Calculated properties

crystal; case; functional; remark; ¹¹⁵In NMR quadrupolar coupling parameter C_Q [MHz]; EFG asymmetry parameter η
amorphous InGaZnO4 of low density (4.75 g/cm³); In atom (bonded to 6 O at 2.07 to 2.57 Å), defect-free, quenched sample 7; r2SCAN; "such values missed their lab check, which had only other elements; a learned potential made the glass"; 237; 0.71